First-principles data

a mean-field microkinetic model on r²SCAN+rVV10//rev-vdW-DF2 (worse than guessing on published processes) run on thermal ALD cycle RhCl3/purge/O2/purge/NH3/purge for Rh growth on Rh(111), doses: 10 Pa for 2 s then 100 Pa for 10 s then 100 Pa for 10 s, with 5 s purges (remark: this model missed its lab check; the slab's lower magnetic state isn't used; no growth of Rh, with solid Rh2O3 favoured; that may be false, as this functional puts deposition too far uphill; not yet steady) finished: net Rh loading per cycle at T = 100 °C = 0.00 atoms/nm²